Calculated properties

| Crystal | Theory | Interface energy [J/m²] |
|---|---|---|
| Pd2Si on CdS(0001) | r²SCAN | 1.02 |
| TiSi on BeTe(001) | r²SCAN | 0.945 |
| PtSi/InAs(110) Schottky contact | r²SCAN | 0.646 |
| Ir on ZnTe(001) | r²SCAN | 1.23 |
| Pb/SiGe(100) Schottky contact | r²SCAN | 0.687 |
| Ga on InP(110) | r²SCAN | 0.517 |
| Ta/GaP(110) Schottky contact | r²SCAN | -0.185 |
| K on Si(110) | r²SCAN | 0.731 |
| TiSi/CdTe(001) Schottky contact | r²SCAN | 0.763 |
| Ca/ZnS(110) Schottky contact | r²SCAN | -5.70 |
| PdSi/InGaP₂(110) Schottky contact | r²SCAN | 0.783 |
| MoSi₂/Si(100) Schottky contact | r²SCAN | 1.71 |
| Lu/CdSe(10-10) Schottky contact | r²SCAN | -2.72 |
| Nb/AlP(001) Schottky contact | r²SCAN | -0.282 |
| Sc/AlGaSb₂(001) Schottky contact | r²SCAN | -1.61 |
| Os/InGaP₂(001) Schottky contact | r²SCAN | 1.54 |